First-principles data

formula  system  functional  remark  result
amorphous In-Ga-Zn oxide (In:Ga:Zn = 3:2:1)  defect-free, quenched sample 4  r2SCAN ΔSCF  such values missed their lab check; a learned potential made the glass  change in mean BE(O 1s) − mean BE(In 3d) vs. crystalline In$_{2}$O$_{3}$ 0.11 eV; avg. O 1s − Ga 2p BE separation shift (sample minus β-Ga$_{2}$O$_{3}$ crystal) -0.41 eV; change in mean BE(O 1s) − mean BE(Zn 2p) vs. crystalline ZnO -0.38 eV
amorphous In-Zn-O with In:Zn = 1:1  quenched, defect-free, sample ID 7  LAK ΔSCF on r2SCAN geometries  such values missed their lab check; a learned potential made the glass  change in mean BE(O 1s) − mean BE(In 3d) vs. crystalline In$_{2}$O$_{3}$ -0.11 eV; change in mean BE(O 1s) − mean BE(Zn 2p) vs. crystalline ZnO -0.47 eV
amorphous oxide with a metal composition of In:Ga:Zn = 1:1:2  pristine structure  HSE06 ΔSCF on r2SCAN geometries  such values missed their lab check; a learned potential made the glass  sample-minus-crystalline In$_{2}$O$_{3}$ shift in the mean O 1s − In 3d binding-energy difference, max over 8 quenched samples 0.19 eV; 1σ of Δ⟨E$_{B}$(O 1s) − E$_{B}$(In 3d)⟩ over 8 quenched samples 0.05 eV; change in the average core-level binding-energy difference O 1s minus Zn 2p from crystalline ZnO, average of 8 quenched samples -0.34 eV; change in the average core-level binding-energy difference O 1s minus Zn 2p from crystalline ZnO, minimum among 8 quenched samples -0.49 eV; sample-minus-crystalline ZnO shift in the mean O 1s − Zn 2p binding-energy difference, max over 8 quenched samples -0.28 eV; 1σ of Δ⟨E$_{B}$(O 1s) − E$_{B}$(Zn 2p)⟩ over 8 quenched samples 0.07 eV
amorphous In-Ga-O with In:Ga = 2:1  pristine structure  LAK ΔSCF on r2SCAN geometries  such values missed their lab check; a learned potential made the glass  sample-minus-crystalline In$_{2}$O$_{3}$ shift in the mean O 1s − In 3d binding-energy difference, max over 8 quenched samples 0.07 eV; 1σ of Δ⟨E$_{B}$(O 1s) − E$_{B}$(In 3d)⟩ over 8 quenched samples 0.06 eV
amorphous oxide with a metal composition of In:Ga:Zn = 1:1:4  quenched, defect-free, sample ID 6  LAK ΔSCF on r2SCAN geometries  such values missed their lab check; a learned potential made the glass  change in mean BE(O 1s) − mean BE(In 3d) vs. crystalline In$_{2}$O$_{3}$ 0.04 eV; avg. O 1s − Ga 2p BE separation shift (sample minus β-Ga$_{2}$O$_{3}$ crystal) -0.12 eV; change in mean BE(O 1s) − mean BE(Zn 2p) vs. crystalline ZnO -0.20 eV